DFT results

At the PBE+D3(BJ) level, the neutral point defect Se_{S} (next to 2 Hf and 1 Ti) in HfTiS2Se2 (Pm, monoclinic) (24-atom supercell, elemental reference states) shows a defect formation enthalpy ΔHf of 0.55 eV. According to PBEsol, the neutral point defect Vac_{O} (next to 6 Mg) in Mg3ZnO4 (Pm-3m, cubic) (32-atom supercell, elemental reference states) (remark: doubtful: it includes the strain energy of another functional's geometry) has a defect formation enthalpy ΔHf of 6.78 eV. According to RPBE, Ta2NbCo8Al (C2/m) (remark: doubtful: it includes the strain energy of another functional's geometry) has a ΔEf of -0.23 eV per atom. According to PW91, the point defect Ta_{W} (site 2 of 2) in MgZnW2O8 (P2, monoclinic) (1/4 substitution) has a computed width of the largest electronic gap close to EF of 2.972 eV and a computed energy of the lowest unoccupied state relative to the highest occupied state of 0.000 eV. At the PBEsol level, a (11-20)-oriented surface of YSc (P-6m2, hexagonal) (film thickness 6.9 Å) shows an E_vac − EF of 3.02 eV. At the PBEsol level, Hf substituting for La in LaLuF6 (P2/m) (1 in 4) shows a ΔE_sub of 3.70 eV. At the LDA level, a (1 0 0)-oriented surface of CoNi2Si6 (Immm, orthorhombic) (film thickness 3.8 Å) (remark: doubtful) shows a DOS within ~0.2 eV of EF of 0.324 states/eV per atom. According to LDA, the (100) surface of epsilon-Ag3Sn (Pmmn) (7.2 Å film) has an E_vac − EF of 4.65 eV. According to MACE-MPA-0 (machine-learned potential), Zn12SeSTe10 (P1, triclinic) has a bulk modulus K of 47 GPa. At the GFN1-xTB (tight binding) level, HfGeSi4N8 (I-4, tetragonal) shows a me* of 1.20 m₀. At the PBE0@PBE level, a (1 0 0)-oriented surface of β-gallium sesquioxide (C2/m, monoclinic) (film thickness 11.9 Å) shows a computed direct band gap of 4.712 eV. In experiments on bulk Ga2O3 (β, monoclinic, C2/m), the smallest direct gap is 4.76 eV. At the PET-OMat-S (machine-learned potential) level, Ba4Zn2AsPBi2 (Cm) shows a bulk modulus K of 30 GPa.